{"compound": "step H₂O* + F* → HF* + OH* on Mo(110) with a preadsorbed F coverage of 10.7 nm⁻²", "system": "1.12 nm² cell", "method": "RPBE//rev-vdW-DF2", "remark": "an adsorbed state may be short-lived; the layer has a lower arrangement that the search missed; the layer rearranges into a higher form than its reference, and a lower one may exist", "activation energy of the reverse reaction from the separately adsorbed products [eV]": 0.27}
{"compound": "α-cristobalite SiO2(101) with 4.9 single silanols per nm²", "system": "reaction O-HfI3* + H2O → O-HfI2(OH)* + HI (co-reactant's ligand exchange; following O-H* + HfI4 → O-HfI3* + HI; the grafted Hf is bonded to one O and one OH of the surface), 1.63 nm² cell", "method": "transition-state theory on HSE06-D3(BJ)//r²SCAN+rVV10", "remark": "r2SCAN+rVV10 missed its lab check on barriers; the products lie above the transition state", "log10 of the reaction rate per free site in s⁻¹ from the gas at 1 Torr and 300 °C": 3.5, "log10 of the reaction rate per free site in s⁻¹ from the gas at 1 Torr and 400 °C": 3.4, "base-10 logarithm of the rate constant (s⁻¹) at 100 °C, with the adsorbed state as the initial state": 0.2, "base-10 logarithm of the rate constant (s⁻¹) at 200 °C, with the adsorbed state as the initial state": 3.0, "base-10 logarithm of the rate constant (s⁻¹) at 300 °C, with the adsorbed state as the initial state": 4.8, "base-10 logarithm of the rate constant (s⁻¹) at 400 °C, with the adsorbed state as the initial state": 6.0}
{"compound": "H-terminated Si(110) except at the reaction site", "system": "reaction Si3H8(g) → SiH(SiH3)2* + H* (dissociative adsorption) at two top atoms that surface each other across a trough (bare Si and bare Si), 1.25 nm² cell", "method": "r²SCAN+rVV10", "remark": "not checked against measurements", "precursor-state adsorption energy before reaction (negative = bound) [eV]": -0.33, "reaction energy relative to the separated reactants [eV]": -2.58}
{"compound": "unsupported (100) nanosheet comprising 6 cationic layers of orthorhombic Pca21-Hf₀.₅Zr₀.₅O₂", "system": "polar axis c, Hf and Zr in alternate planes, with 1 × (O replaced by 2 Cl) on each face per 26 Å² cell", "method": "r²SCAN+rVV10", "remark": "not checked against measurements", "mean bond length in cation plane 1 from the P+ surface [Å]": 2.160, "mean bond length in cation plane 2 from the P+ surface [Å]": 2.142, "mean bond length in cation plane 3 from the P+ surface [Å]": 2.141, "mean bond length in cation plane 4 from the P+ surface [Å]": 2.142, "mean bond length in cation plane 5 from the P+ surface [Å]": 2.142, "mean bond length in cation plane 6 from the P+ surface [Å]": 2.154}
{"compound": "fluorinated monoclinic HfO2(-111), with 18.3 F per nm²", "system": "reaction Hf* + 4 F* + HNMe2(g) → Hf vacancy + HfF3(NMe2)(g) + HF(g) at a top Hf atom (originally bonded to already come out onto the surface, 6.3 Å from its site, and has 6 F), in a rebuilt form of the surface, 1.31 nm² cell", "method": "r²SCAN+rVV10", "remark": "this method missed its lab check on which materials etch; the surface has many rebuilt forms, and lower ones may exist; the surface is metastable, as it has a lower form", "overall reaction energy per atom removed [eV]": 3.95}
{"compound": "clean Ru(0001)", "system": "reaction [C7H5O]* + Ru(EtCp)2 → EtCp* + [C7H5O]Ru(EtCp)* (Ru(EtCp)2 = bis(ethylcyclopentadienyl)ruthenium) at a full inhibitor layer of benzaldehyde (bound by benzaldehyde → C7H5O* + ½ H2; 2.5 per nm²), less one molecule per cell,, 1.57 nm² cell, gas at 10 Pa", "method": "transition-state theory on rev-vdW-DF2//r²SCAN+rVV10", "remark": "not checked against measurements; the product can fall back, so it assumes a further step that takes 1 s; with estimated vibrations", "log10 of the site-normalised net rate (s⁻¹) at 150 °C, parallel reactions not considered": -23.7, "log10 of the site-normalised net rate (s⁻¹) at 250 °C, parallel reactions not considered": -22.0, "log10 of the site-normalised net rate (s⁻¹) at 350 °C, parallel reactions not considered": -20.8}
{"compound": "gas-phase dissociative electron attachment e⁻ + Se(OH)(OMe) → Se(OH)⁻ + OCH3", "method": "CCSD(T)//ωB97X-D3(BJ)", "remark": "not checked against measurements", "0 K thermochemical threshold energy [eV]": 0.73}
{"compound": "amorphous InGaZnO₄ with 6.9 OH groups/nm²", "system": "surface Zn atom (bonded to 4 O; 1.9 Å below the adsorbate-free surface's top heavy atom) beside reacted SiCl4 (split into Cl3Si (on O) and Cl (on Ga)), coverage 0.86 per nm²", "method": "r²SCAN ΔSCF on r²SCAN+rVV10 geometries", "remark": "its lab check passed, but had no case like this; one small patch, and a learned potential made the glass; the surface is metastable, as it has a lower form; its calibration, in a metal, may not carry over; other products may be lower", "Zn 2p3/2 XPS peak position on a binding-energy scale zeroed at the adsorbate-free surface's vacuum level and calibrated with one measured line [eV]": 1026.14}